Simulation summary

At the r²SCAN+U level, SrY2Cu2O6 [I4/mmm] shows a mean atomic volume of 12 Å3/atom.
According to DFT-HSE06, cubic Mg3NiO4 [No. 221] has a max. atomic moment of 1.67 μB, a μ_0M_s of 0.00 T and an E(lowest non-FM order) − E(FM) of -135 meV per magnetic atom.